Measurements on LaNiCu4 (P6/mmm) find a formation enthalpy of -93.3 kJ/mol (298 K). At the r2SCAN meta-GGA level, LaNiCu4 intermetallic (Cmmm, no. 65) shows an E_form of -0.17 eV/atom. According to r²SCAN+rVV10, Sr4PCl5 (Immm, no. 71) has an E_form of -2.53 eV/atom. According to r2SCAN meta-GGA, Li3Mg2TaO6 (C2/m) has an E_form of -2.78 eV/atom. At the r2SCAN meta-GGA level, SrAlB3O7 (Cmme, no. 67) shows an E_form of -2.96 eV/atom.